Calculated properties

When a (101)-oriented surface of GeMoO4 (I41md) (top layer O, then MoO2 and, on the other side, top layer Ge, then O) is calculated with r2SCAN, the mean surface energy is 0.92 J/m² and the mean tensile surface stress averaged over directions is 1.1 N/m.

When a dilute Nb solute in ordered Hf0.25Ti0.75N (Pm-3m) is calculated with r2SCAN (remark: it replaces Hf; with a chemical potential of -2.08 eV for the replaced atom), the heat of solution from its element is -0.86 eV.

When Ag vacancy in Ag2GeS3 (Cmc21) (in the growth that favours it most) is calculated with r2SCAN with HSE06 band edges, the formation energy with Fermi level at valence band top (charge 0) is 1.07 eV and the formation energy with Fermi level at valence band top (charge -1) is 1.19 eV.

We ran HSE06 on Hf_Pr in Pr2(HPO3)3·H2O (P21/c) (4e Wyckoff site, (x, y, z) = (0.09, 0.21, 0.46)) (remark: 4f levels left out) and found that its transition level above valence band (+1/-1) is 5.17 eV, its transition level below conduction band (+1/-1) is 2.25 eV, its transition level above valence band (-1/-3) is 6.20 eV and its transition level below conduction band (-1/-3) is 1.23 eV.

We ran r2SCAN with HSE06 band edges on N on S's site in CaLaGa3S7 (P21) (site 2a at 0.3 0.62 0.73) (remark: further charges may be stable) and found that its unpaired electrons (charge 0) is 1 and its unpaired electrons (charge -1) is 0.00.

When F_O in monoclinic Ba2BiTaO6 (lattice site 8j, frac. coords. 0.03 0.27 0.31, grown under conditions where the defect forms most readily) is calculated with r2SCAN with HSE06 band edges (remark: The perfect crystal gains by a distortion that a defect or a carrier set off in another calculation, so it is probably unstable at 0 K, and these numbers are for the undistorted form), the formation energy with Fermi level in mid gap is 1.12 eV.

When Sn_i in berndtite (SnS2) (P-3m1) (under the most favorable growth conditions for the defect) is calculated with r2SCAN+rVV10 with HSE06 band edges (remark: further charges may be stable), the formation energy with Fermi level at valence band top (charge +4) is -3.30 eV, the formation energy with Fermi level at valence band top (charge +3) is -2.67 eV, the formation energy with Fermi level at valence band top (charge +2) is -1.93 eV and the formation energy with Fermi level at valence band top (charge 0) is 1.77 eV.

When a random alloy of B0.946Al0.054N (P63/mmc) is calculated with r2SCAN+rVV10 (remark: The cell didn't keep the structure that is given, since its atoms moved up to 1.0 Å from their sites, so its values are those of a distorted form), the mean lengths of the given structures bonds (B–N) is 1.45 Å and the mean lengths of the given structures bonds (Al–N) is 1.77 Å.

When the (V_As–V_Ga) defect complex in zinc-blende GaAs (F-43m) is calculated with HSE06 (remark: shallow levels aren't counted), the highest stable charge is 1 e and the lowest stable charge is -2 e.

We ran r2SCAN with HSE06 band edges on B_Si in MgAl2SiN4 (I-42m) (under the most favorable growth conditions for the defect) (remark: further charges may be stable) and found that its formation energy with Fermi level at valence band top (charge +1) is 2.06 eV, its formation energy with Fermi level at valence band top (charge 0) is 2.99 eV and its formation energy with Fermi level at valence band top (charge -1) is 4.72 eV.

We ran r2SCAN with HSE06 band edges on N_As in Sr2Zn2As3 (C2/m) (4i site, fractional coordinates 0.11, 0, 0.96, growth regime where this defect forms most readily) and found that its formation energy with Fermi level at valence band top (charge 0) is 2.62 eV.

We ran r2SCAN on a (10-10)-oriented surface of MgAl2Si2 (P-3m1) (top layer AlSi, then AlSi) and found that its work function is 5.08 eV.